First-principles data

Calculations on the gas-phase reaction P(nPr)Cl2 → PCl2 + nPr with CCSD(T)//PBE0-D3(BJ) yield a BDE_298 of 288.2 kJ/mol. Calculations on the gas-phase reaction SbF3 → SbF2 + F with r²SCAN-D4//PBE0-D3(BJ) yield a BDE_298 of 487.3 kJ/mol. Calculations on the gas-phase reaction InMe2(NEt2) → InMe(NEt2) + Me with CCSD(T)//PBE0-D3(BJ) (remark: not checked against measurements) yield a BDE_298 of 266.0 kJ/mol. Calculations on the gas-phase reaction ReBr2 → ReBr + Br with r²SCAN-D4//PBE0-D3(BJ) (remark: a ground state's spin is unsure; the program warned about an electronic state) yield a BDE_298 of 435.1 kJ/mol.